Compound  Space group  Case  Theory  Remark  Result
gaseous ZrCl(OH)3  -  name: chlorotrihydroxozirconium  r2SCAN-D4//ωB97X-D3(BJ)  not checked against measurements; the ion is at best metastable; a dipole-bound anion wouldn't show in this basis  adiabatic electron affinity 0.07 eV
amorphous In2O3  -  In atom (bonded to 5 O at 2.04 to 2.55 Å), defect-free, quenched sample 2  LAK on r2SCAN geometries  such values missed their lab check, which had only other elements; a learned potential made the glass  quadrupole coupling C_Q of ¹¹⁵In 298 MHz
the reaction cyclo[CH2CH2CH2CH2CH2]* → cyclo[CH2CH2CH2CH2CH]* + H* on Al/Co-terminated CoAl(110)  -  -  harmonic transition-state theory on RPBE//rev-vdW-DF2  the reactant is unbound in this method, so this means little  log10 of the forward rate constant in s⁻¹ (200 °C) 5.1; log10 of the forward rate constant in s⁻¹ (300 °C) 6.4; log10 of the forward rate constant in s⁻¹ (400 °C) 7.4
amorphous In-Zn oxide (In:Zn = 1:1)  -  In atom (bonded to 5 O; 2.51 Å from the defect) at an O vacancy holding one H (charge +1; as H on metal; the missing O was bonded to 3 In and 1 Zn; nearest metals In at 2.0 Å, In at 2.3 Å, In at 2.5 Å, Zn at 2.6 Å and Zn at 2.6 Å)  HSE06 on r2SCAN geometries  such values missed their lab check, which had only other elements; a learned potential made the glass  quadrupole coupling C_Q of ¹¹⁵In 207 MHz
CH4 adsorbate on monoclinic HfO2(001) bearing 7.6 bridging F per nm² from fluorination  -  associative (non-dissociative) adsorption at 0.95 nm⁻²  RPBE-D3//r2SCAN+rVV10  not checked against measurements; one of several forms of this termination; the surface is metastable, as it has a lower form  adsorption energy (negative if bound) -0.19 eV
AlClF2(ads) → AlF2(ads) + Cl(ads) on NiAl(110) with mixed Al/Ni termination  -  -  harmonic transition-state theory on optB88-vdW//rev-vdW-DF2  the same calculation in rev-vdW-DF2 missed its lab check on barriers; the saddle has no imaginary mode on a rigid slab  log10 of the forward rate constant in s⁻¹ (200 °C) 6.6; log10 of the forward rate constant in s⁻¹ (300 °C) 7.7; log10 of the forward rate constant in s⁻¹ (400 °C) 8.5; log10 of the backward rate constant in s⁻¹ (300 °C, per site at unit coverages) 11.6; log10 of the reaction probability per collision from the gas (300 °C) 0.0
dissociative ionization of gas-phase MoO2ClBr by electron impact to give MoO2Cl⁺ + Br + 2e⁻  -  -  PBE0-D3(BJ)//ωB97X-D3(BJ)  not checked against measurements  thermochemical threshold energy at 0 K 12.96 eV
Si dangling-bond defect of the Si_2O≡Si type near the interface of HfSiO4 on Si(001)  -  0.7 Å into the Si from interface 1, the upper (001) face of Si against HfSiO4, total charge 0, reaction: Si• + H2 → Si-H + H  HSE06 hybrid DFT  one path at one site in one model; the released atom ends up bonded, not free; this method missed its lab check  forward barrier 0.68 eV
amorphous SiO2 with 4.1 OH per nm²  -  trichloro(cyclopentadienyl)hafnium adsorbed on a full inhibitor layer of acetic acid (bound by AcOH + OH* → C2H3O2* + H2O; 3.4 per nm²), 1.45 nm² cell  optB88-vdW//r2SCAN+rVV10  not checked against measurements; one patch of a glass that a learned potential made; the slab has a lower form  molecular adsorption energy (negative if bound) -1.05 eV
aqueous cleavage of the Ge-N bond of Ge(OH)3-NHGeH3 (a cluster model of germanium oxynitride) by acid hydrolysis with H3O⁺  -  3 additional explicit water molecules, 1 M etchant, associative mechanism  ωB97M-V/C-PCM//B3LYP-D4  this method missed its lab check; in ωB97M-V/SMD it lies below a neighboring minimum, so is no barrier from that side  Gibbs energy of the second transition state relative to the separated reactants (H transfer, 25 °C) 2.6 kJ/mol
titanium diboride  No. 191  Ni diffusion by exchange with a vacancy, on the Ti sublattice, in a pair with one Ti vacancy  RPBE on r2SCAN geometries  the same calculation in r2SCAN missed its lab check; may not be converged with the cell's size; an upper bound  activation energy of diffusion at a fixed vacancy concentration 4.46 eV
B2 HfRu  -  -  r2SCAN + Boltzmann transport with electron-phonon scattering  this method missed its lab check on Hall coefficients for a constant mean free path  ordinary weak-field Hall coefficient at 295 K (negative if electron-like) 14.5 ×10⁻¹⁰ m³/C; phonon-limited Hall mobility at 295 K 270 cm²/(V s)